DFT-r2SCAN gives a (101)-oriented surface of Rh3Ca2Si5 in Ibam, No. 72 a work function of 3.95 eV.
DFT-r2SCAN gives a (011)-oriented surface of VGa2O4 in Imma, No. 74 a work function of 4.41 eV.
DFT-r2SCAN predicts that a (111)-oriented surface of Pd8Fe3 in Cmmm, No. 65 has a work function of 4.44 eV.
DFT-r2SCAN gives a (112)-oriented surface of Y2Ge5 in Pmmn, No. 59 a work function of 3.83 eV.